Calculated properties

Within rSCAN, K2CuAuI6 in I4/mmm (remark: doubtful: it includes the strain energy of another functional's geometry) is found to have an enthalpy of formation of -0.86 eV per atom.
CaCo2Sn7 in I4/mmm was studied in GGA-PBEsol, where its enthalpy of formation equals -0.24 eV per atom.
Within r2SCAN+D4, orthorhombic C2Cl4N3P in Cmcm (remark: doubtful: it includes the strain energy of another functional's geometry) is found to have an enthalpy of formation of -0.32 eV per atom.
Rb2MgZn2S4 in C2/m was studied in GGA-PBEsol, where its enthalpy of formation equals -1.12 eV per atom.
orthorhombic Zn2LiGaSe4 in Amm2 was studied in r²SCAN, where its enthalpy of formation equals -0.90 eV per atom.
Within MACE-MPA-0 (machine-learned potential), cubic Sn4Te3Se in Pm-3m is found to have an enthalpy of formation of -0.32 eV per atom.
AgH4C2N3Se2 in P21/c was studied in rVV10, where its enthalpy of formation equals -0.06 eV per atom.
orthorhombic WMoTe4 in Cmm2 was studied in DFT-LDA (remark: doubtful: it includes the strain energy of another functional's geometry), where its enthalpy of formation equals -0.18 eV per atom.
CrGa3 in I4/mmm was studied in PET-OMat-S (machine-learned potential) (remark: not the ground state), where its enthalpy of formation equals 0.06 eV per atom.
orthorhombic CdPb3SSe3 in Imm2 (Imm2 order with 50% unlike pairs) was studied in r²SCAN, where its enthalpy of formation equals -0.64 eV per atom.
monoclinic HfSn2S5Se in Cm was studied in r2SCAN+rVV10, where its enthalpy of formation equals -0.93 eV per atom.
cubic Li2AgIn in F-43m was studied in MACE-MPA-0 (machine-learned potential), where its enthalpy of formation equals -0.30 eV per atom.
monoclinic IrHgS4 in P2/m was studied in r2SCAN+D3(BJ)-ATM+SOC, where its enthalpy of formation equals -0.33 eV per atom.
Within GGA-PBEsol, Cu2ZnGeS2Se2 in C2 is found to have an enthalpy of formation of -0.41 eV per atom.
Within r2SCAN+SOC, monoclinic La4Al3Ga in C2/m is found to have an enthalpy of formation of -0.51 eV per atom.
Within rev-vdW-DF2, Sn2TaTe6 in C2/m is found to have an enthalpy of formation of -0.17 eV per atom.
monoclinic C6H6ClNO in P2_1 was studied in DFT-LDA (remark: doubtful: it includes the strain energy of another functional's geometry), where its enthalpy of formation equals -0.26 eV per atom.
Within DFT-LDA, W2Pt2S6TeSe in Cm (remark: doubtful: it includes the strain energy of another functional's geometry) is found to have an enthalpy of formation of -0.46 eV per atom.
In2Al2P3Sb in Cm was studied in HSE, where its enthalpy of formation equals -0.41 eV per atom.
Within GGA-PBEsol, trigonal Li2WF6 in P312 is found to have an enthalpy of formation of -2.52 eV per atom.
Within GGA-PBEsol, orthorhombic Mo4Ag3 in Fmmm is found to have an enthalpy of formation of 0.42 eV per atom.
trigonal SnGe8Si3 in P3m1 was studied in HSE (remark: doubtful: it includes the strain energy of another functional's geometry), where its enthalpy of formation equals 0.06 eV per atom.
Within r²SCAN, rhombohedral Mg2SnHg2Se5 in R3m is found to have an enthalpy of formation of -0.68 eV per atom.
Within HSE06+D3(BJ), triclinic C12H12Cl4N2Pd in P-1 (remark: doubtful: it includes the strain energy of another functional's geometry) is found to have an enthalpy of formation of -0.21 eV per atom.